Simulation summary

- [Pb(NH3)2(H2O)2]²⁺(aq) + NH3(aq) ⇌ [Pb(NH3)3(H2O)2]²⁺(aq): ωB97M-V/C-PCM//B3LYP-D4 with no outer waters (remark: the same calculation in ωB97M-V/SMD missed its lab check) log K for binding at 25 °C 4.5
- trifluoroacetylacetone (enol) adsorbed on hydroxylated monoclinic ZrO2(-111), with 4.5 bridging OH per nm², non-dissociative adsorption, θ = 0.75 nm⁻²: HSE06-D3//r2SCAN+rVV10 (remark: not checked against measurements; at best metastable, as a reacted form is lower in r2SCAN+rVV10; a bond of the surface opens) ΔE_ads (negative means binding) -1.81 eV
- alpha-Si3N4 (space group P31c), interstitial Ag: r2SCAN (remark: this charge state isn't settled) net atomic charge of Ag from Bader analysis, defect charge state +1 0.56 e, net atomic charge of Ag from Bader analysis, defect charge state 0 0.07 e, net atomic charge of Ag from Bader analysis, defect charge state -1 -0.27 e, net atomic charge of Ag from Bader analysis, defect charge state -4 0.06 e
- C in hcp Ru at the symmetric tilt grain boundary with boundary plane (11-21) and rotation axis [1-100], 1 solute atom per 0.84 nm²: r2SCAN (remark: only its sign was checked against measurements; the host has moments that may be an artifact) change in ideal work of separation per segregant atom, Rice-Wang thermodynamic model, segregant at its most favourable site on either fracture surface (negative if embrittling) -1.38 eV, W_sep(segregated) − W_sep(clean), solute at the lowest-energy site on either fracture surface -0.26 J/m2
- gaseous Mo(NH2), name: amidomolybdenum: PBE0-D3(BJ)//ωB97X-D3(BJ) (remark: not checked against measurements; a structure keeps a stray imaginary mode) vertical ionization energy 6.83 eV, adiabatic ionization energy (AIE) 6.77 eV, vertical electron affinity (VEA) 0.35 eV, adiabatic electron affinity (AEA) 0.40 eV
- amorphous In-Zn-O with In:Zn = 1:1, Zn atom (neighbours O at 1.92, 1.98, 1.98 and 2.02 Å; nearest metal Zn at 3.06 Å; 4.19 Å from the defect) at interstitial H (charge 0; as H on metal; nearest metals Zn at 1.7 Å, In at 2.1 Å, In at 2.4 Å, In at 3.0 Å and In at 3.3 Å): HSE06 on r2SCAN geometries (remark: a learned potential made the glass; the structure isn't a minimum in HSE06; the isotropic part lacks core polarization; this form is never the stable one in HSE06) isotropic value of the ⁶⁷Zn hyperfine A tensor -7.8 MHz, ⁶⁷Zn hyperfine coupling Axx (smallest-magnitude principal value) -6.0 MHz, intermediate-magnitude ⁶⁷Zn A-tensor principal component -7.9 MHz, principal ⁶⁷Zn HFCC (largest in magnitude) -9.4 MHz
- Sn(NMe2)4 adsorbed on bare Rh(111), coverage 1.01 per nm², intact: r2SCAN+rVV10 (remark: partly dissociated, with a bond stretched by over 18%; at best metastable, as a reacted form is lower in r2SCAN+rVV10) net QTAIM charge of the adsorbate -0.05 e, change in work function on adsorption (ΔΦ) -1.14 eV
- the gas-phase dissociative ionization e⁻ + MgCl(OSiMe3) → MgCl⁺ + OSiMe3 + 2 e⁻: r2SCAN-D4//ωB97X-D3(BJ) (remark: not checked against measurements) Eth (thermochemical, 0 K) 12.47 eV